At the r2SCAN+rVV10 level, a B atom (in B2H5; bonded to 3 H and B, and to Si and Ni of the surface) of reacted B2H6 (split into B2H5 (on Ni and Si) and H (on Si)) on bare, unpassivated NiSi(010) (space group No. 62, Pnma setting, b shortest) (coverage 0.89 × 10¹⁴ cm⁻²) (remark: the thin slab distorts; the surface is metastable, as it has a lower form; other products may be lower) shows a minimum bond distance r$_{min}$(B–H) of 1.27 angstrom, a longest B–H bond of 1.33 angstrom, a bond length d(B-B) of 1.75 angstrom, an adsorbate–substrate bond distance d(B–Si) of 1.98 angstrom, an adsorbate–substrate bond distance d(B–Ni) of 2.21 angstrom and a height relative to the topmost heavy atom of the surface before adsorption of 1.9 angstrom.
According to r2SCAN+rVV10, a B atom (bonded to 3 H, and to 2 Ni and Al of the surface) of intact adsorbed BH3 on bare NiAl(110) (coverage 1.08 per nm²) has a minimum bond distance r$_{min}$(B–H) of 1.20 angstrom, a longest B–H bond of 1.31 angstrom, a smallest r(B–Ni) to a substrate atom of 2.13 angstrom, a longest B–Ni bond length to the surface of 2.18 angstrom, an adsorbate–substrate bond distance d(B–Al) of 2.21 angstrom and a height relative to the topmost heavy atom of the surface before adsorption of 1.5 angstrom.
According to r2SCAN+rVV10, a B atom (in B2H5; bonded to 3 H and B, and to 3 Co of the surface; one of 2 alike) of reacted B2H6 (split into B2H5 (on Co) and H (on Co)) on clean (0001) surface of cobalt (coverage 1.19 × 10¹⁴ cm⁻²) (remark: other products may be lower) has a minimum bond distance r$_{min}$(B–H) of 1.21 angstrom, a longest B–H bond of 1.36 angstrom, a bond length d(B-B) of 1.84 angstrom, a smallest r(B–Co) to a substrate atom of 2.10 angstrom, a longest B–Co bond length to the surface of 2.47 angstrom and a height relative to the topmost heavy atom of the surface before adsorption of 1.7 angstrom.
According to r2SCAN+rVV10, a B atom (in BH2; bonded to 2 H, and to O of the surface) of reacted BH3 (split into BH2 (on O) and H (on Si)) on amorphous SiO$_2$ bearing 4.1 OH groups per square nanometer (coverage 0.69 × 10¹⁴ cm⁻²) (remark: one small patch, and a learned potential made the glass; the surface is metastable, as it has a lower form; other products may be lower) has a minimum bond distance r$_{min}$(B–H) of 1.19 angstrom, a longest B–H bond of 1.20 angstrom, an adsorbate–substrate bond distance d(B–O) of 1.37 angstrom and a height relative to the topmost heavy atom of the surface before adsorption of -0.5 angstrom.
At the r2SCAN+rVV10 level, a B atom (in B2H3; bonded to 2 H and B, and to 2 Ir of the surface; one of 2 alike) of reacted B2H6 (split into B2H3 (on Ir) and 3 × H (on Ir)) on clean (111) surface of iridium (coverage 0.98 × 10¹⁴ cm⁻²) (remark: other products may be lower) shows a minimum bond distance r$_{min}$(B–H) of 1.20 angstrom, a longest B–H bond of 1.34 angstrom, a bond length d(B-B) of 1.85 angstrom, a smallest r(B–Ir) to a substrate atom of 2.12 angstrom, a longest B–Ir bond length to the surface of 2.14 angstrom and a height relative to the topmost heavy atom of the surface before adsorption of 1.7 angstrom.
According to r2SCAN+rVV10, a B atom (in B2H5; bonded to 3 H and B, and to 2 Rh of the surface; one of 2 alike) of reacted B2H6 (split into B2H5 (on Rh) and H (on Rh)) on clean (111) surface of rhodium (coverage 1.01 × 10¹⁴ cm⁻²) (remark: other products may be lower) has a minimum bond distance r$_{min}$(B–H) of 1.21 angstrom, a longest B–H bond of 1.40 angstrom, a bond length d(B-B) of 1.85 angstrom, a smallest r(B–Rh) to a substrate atom of 2.14 angstrom, a longest B–Rh bond length to the surface of 2.18 angstrom and a height relative to the topmost heavy atom of the surface before adsorption of 1.8 angstrom.
At the r2SCAN+rVV10 level, a B atom (in B2H5; bonded to 3 H and B, and to 2 Ru of the surface; one of 2 alike) of reacted B2H6 (split into B2H5 (on Ru) and H (on Ru)) on Ru(0001)-p(2×2)-O (θ = 1/4, hcp sites) (coverage 0.99 × 10¹⁴ cm⁻²) (remark: other products may be lower) shows a minimum bond distance r$_{min}$(B–H) of 1.20 angstrom, a longest B–H bond of 1.35 angstrom, a bond length d(B-B) of 1.81 angstrom, a smallest r(B–Ru) to a substrate atom of 2.18 angstrom, a longest B–Ru bond length to the surface of 2.32 angstrom and a height relative to the topmost heavy atom of the surface before adsorption of 0.7 angstrom.
According to r2SCAN+rVV10, a B atom (bonded to 3 H, and to O of the surface) of intact adsorbed BH3 on hydroxylated α-Al$_2$O$_3$(0001) surface with 15.3 bridging OH groups per nm² (coverage 0.73 × 10¹⁴ cm⁻²) has a minimum bond distance r$_{min}$(B–H) of 1.21 angstrom, a longest B–H bond of 1.22 angstrom, an adsorbate–substrate bond distance d(B–O) of 1.58 angstrom and a height relative to the topmost heavy atom of the surface before adsorption of 1.6 angstrom.